DFT results

According to r2SCAN+SOC, monoclinic LaYS₃ (010) (P2₁/m) (11.9 Å thick) has an ionization energy of 5.51 eV.
At the DFT-PBEsol level, orthorhombic Mg₃Pd₃Ga₂ (001) (Cmcm) (19.6 Å thick) shows a calculated bandgap energy of 0.00 eV.
At the DFT-HSE06 level, a neutral hafnium-site vacancy in a sheet of HfZrNbS₆ (cell size N_atoms = 36) shows a mean density of states in a window of roughly ±0.4 eV centred on EF of 0.002 states/eV per atom.
At the r2SCAN+D4 level, a neutral gallium-site vacancy (site 3 of 4) in orthorhombic Ga₂PAs (Pmc2₁) (cell size N_atoms = 32) shows a calculated maximum gap around the Fermi energy of 1.190 eV and a calculated gap between the highest occupied and lowest unoccupied levels of 0.000 eV. Measurements on undoped GaP0.5As0.5 (alloy, F-43m) find a band gap of 2.05 eV.